First-principles data

| Crystal | Symmetry | Case | Theory | Remark | Highest zone-center phonon frequency [cm⁻¹] |
|---|---|---|---|---|---|
| Lu₄Sb₃Se | Pmm2, orthorhombic | - | PET-OMat-S (machine-learned potential) | without LO-TO splitting | 151 |
| Ba₂Cu₄In₃Ga | P-4m2, tetragonal | - | PET-OMat-S (machine-learned potential) | without LO-TO splitting | 159 |
| NbS₂ | - | two-dimensional crystal, +1% in-plane uniaxial strain perpendicular to the shortest lattice vector | WC | without LO-TO splitting | 399 |
| Sc₃PO₂ | C2/c, monoclinic | - | MACE-MPA-0 (machine-learned potential) | without LO-TO splitting | 420 |
| MnZn4Cd2 | I4/mmm | - | HSE06 | not the ground state; without LO-TO splitting | 217 |
| Eu₂Zn₇Al | P-4m2, tetragonal | - | SevenNet-0 (machine-learned potential) | without LO-TO splitting | 208 |
| TaHfW₂ | Fm-3m, cubic | - | vdW-DF2 | without LO-TO splitting | 161 |
| ZnHg4Se2Te3 | I-4m2 | - | PBEsol | without LO-TO splitting | 180 |
| TiTaCo₄Pt₂ | Pmm2, orthorhombic | - | PBEsol | without LO-TO splitting | 276 |
| GeSi₅ | P-3m1, trigonal | -1% [0001] uniaxial strain | PBEsol | without LO-TO splitting | 508 |
| Pb2ZnSSe2 | Cmc21 | - | PET-MAD-S 1.6 (machine-learned potential) | without LO-TO splitting | 280 |
| VCrPt₆ | P-6m2, hexagonal | - | PBEsol | without LO-TO splitting | 211 |